Calculated properties

HISS run on oxygen vacancy with incorporated nitrogen near the interface between amorphous HfO2 and the amorphous In3GaZn2O8 beneath it, in the amorphous HfO2, 0.1 Å away from interface 1 (remark: one site in one model; includes a wider rearrangement of the stack; the same calculation in HSE06 missed its lab check) finished: +4/+1 trap level above the valence band edge of amorphous In3GaZn2O8 = 2.08 eV
HISS run on an O vacancy near the interface of amorphous Al2O3 on amorphous In3GaZn2O8, 0.1 Å into the amorphous In3GaZn2O8 from interface 1, at a site bonded to 1 Al + 1 Ga + 1 In (remark: one site in one model; a metastable level in HSE06; the glass itself may hold the carrier; the same calculation in HSE06 missed its lab check) finished: +1/0 trap level above the valence band edge of amorphous In3GaZn2O8 = 2.88 eV